{"formula": "RhO(OH) (rhodium(III) oxide hydroxide)", "sg": "R3m, rhombohedral", "case": "compare: structure", "xc": "PBEsol against the same structure", "energy in PBEsol above the lower structure in its try's report [meV per atom]": 44}
{"formula": "calcium metaborate-I", "case": "compare: structure", "xc": "PBEsol against the same structure", "energy in PBEsol above the lower structure in its try's report [meV per atom]": 44}
{"formula": "CsCl-type CaPd", "sg": "Pm-3m", "case": "compare: structure", "xc": "PBEsol against the same structure", "energy in PBEsol above the lower structure in its try's report [meV per atom]": 2}
{"formula": "BaSi₂ (barium silicide)", "sg": "P6/mmm, hexagonal", "case": "compare: structure", "xc": "PBEsol against the same structure", "energy in PBEsol above the lower structure in its try's report [meV per atom]": -14}